{"compound": "NbRhSn", "space_group": "F-43m", "system": "+1.5% uniaxial strain along [111], other dimensions held", "method": "r2SCAN", "mean distance to the nearest neighbour [Å]": 2.677, "shortest distance from Rh to its first shell of neighbours [Å]": 2.674, "longest distance from Rh to its first shell of neighbours [Å]": 2.714}
{"compound": "cristobalite-type boron arsenate", "system": "+2.4% biaxial strain in the (110) plane, other dimensions held", "method": "r2SCAN", "mean distance to the nearest neighbour [Å]": 1.513, "shortest distance from O to its first shell of neighbours [Å]": 1.476, "longest distance from O to its first shell of neighbours [Å]": 1.476}
{"compound": "In₂Ga₄NP₄As", "space_group": "P1", "system": "+1% biaxial strain in the (100) plane, other dimensions held", "method": "HSE06", "mean distance to the nearest neighbour [Å]": 2.247, "shortest distance from As to its first shell of neighbours [Å]": 2.416, "longest distance from As to its first shell of neighbours [Å]": 2.652}
{"compound": "Hf2Co", "space_group": "P-3m1", "system": "on the lattice of Hf2Ru", "method": "PBEsol", "mean distance to the nearest neighbour [Å]": 2.686, "mean distance from the Co site to its 14 nearest neighbours [Å]": 3.112}
{"compound": "calcium pernitride", "space_group": "I4/mmm", "system": "on the lattice of SrN2", "method": "r2SCAN", "mean distance to the nearest neighbour [Å]": 1.672, "mean distance from the Ca site to its 10 nearest neighbours [Å]": 2.713}
{"compound": "chalcopyrite magnesium silicon nitride", "system": "+4.5% uniaxial strain along [110], other dimensions held", "method": "r2SCAN", "mean distance to the nearest neighbour [Å]": 1.852, "shortest distance from Si to its first shell of neighbours [Å]": 1.763, "longest distance from Si to its first shell of neighbours [Å]": 1.774}
{"compound": "La₂PdPt", "space_group": "Amm2", "system": "on the lattice of La2PdCu", "method": "r2SCAN", "mean distance to the nearest neighbour [Å]": 3.049, "mean distance from the Pt site to its 9 nearest neighbours [Å]": 3.098}
{"compound": "AuSn", "space_group": "P6/mmm", "system": "on the lattice of CuSn", "method": "r2SCAN", "mean distance to the nearest neighbour [Å]": 2.715, "mean distance from the Au site to its 10 nearest neighbours [Å]": 2.720}